Simulation summary

With RPBE on r2SCAN geometries, we obtain for vacancy-mediated migration of Cr in trigonal Nb₂N (P3̄1m) (substitutional on the Nb site, paired with a Nb vacancy, chemical potentials limited by the elemental phases or spontaneous vacancy formation, competing compounds neglected) (remark: the same calculation in r2SCAN missed its lab check; diffusion in real samples may be far faster) a Nb-rich activation energy for diffusion via equilibrium vacancies of 5.05 eV and a N-rich activation energy for diffusion via equilibrium vacancies of 3.83 eV.
With optB86b-vdW on r2SCAN geometries, we obtain for vacancy-mediated migration of Os in cubic Ta (Im3̄m) (replacing tantalum, with a tantalum-site vacancy as its partner) (remark: the same calculation in r2SCAN missed its lab check on differences between solutes) a Q with thermal equilibrium vacancies of 5.04 eV and an E_a for diffusion at constant c_v of 1.85 eV.